First-principles data

Formula	Space group	System	Method	Remark	Result	measured
rock-salt lanthanum phosphide	-	+2.4% shear, axes [110] and [001]	WC	doubtful	N(E) within ~0.2 eV of EF 0.115 states/eV per atom	-
C2SiTi	No. 160	ε_biax = -1.5% in the (0001) plane	DFT (PBEsol)	-	V/N 11 Å^3/atom	-
AlGaN3Sc	No. 107	-	PET-OMat-S (machine-learned potential)	-	G_VRH 141.7 GPa; aggregate Young's modulus Y (VRH) 346.9 GPa; stiffness matrix element C11 418.5 GPa; stiffness matrix element C12 40.01 GPa; stiffness matrix element C13 156.9 GPa; stiffness matrix element C33 344.6 GPa	-
ordered Mg0.5Zn0.5CoF5	No. 5	-	optB88-vdW	-	V/N 12 Å^3/atom	-
TiSnS4	Imma	+1.5% biaxial strain in the (100) plane, other dimensions held	PET-OMAD-S (machine-learned potential)	-	energy relative to the unstrained structure 2.867 meV atom⁻¹; mean biaxial stress (tension positive) 1.409 GPa	-
C15 TaV2	-	-	DFT (r2SCAN)	without LO-TO splitting	highest-frequency Γ mode without LO–TO splitting 357 cm⁻¹	-
ordered Ga0.75Al0.25As	No. 38	external pressure of 8 GPa	RPBE+D3	-	calculated Eg 1.3 eV	Ga0.75Al0.25As (alloy, F-43m): band gap = 1.81 eV (film, 300 K, direct, reflectivity)
zinc silicon nitride	No. 156	-	PET-OMat-S (machine-learned potential)	-	ΔHf -0.5 eV atom⁻¹	-
CrCs2F10Mn	No. 26	-	DFT (r2SCAN)	-	maximum atom-resolved spin moment 2.790 Bohr magnetons	-
Ga3PAsSb	P3m1	-	DFT (PBE)	-	incompressibility 57 GPa	-
CoO2Zn	No. 187	-	DFT (PBEsol)	-	N(E) within ~0.2 eV of EF 0.500 states/eV per atom; near-EF spin polarization -90.51 %	-
Al7Pd3	No. 229	-	DFT (LDA)	doubtful	N(E) within ~0.4 eV of EF 0.250 states/eV per atom	-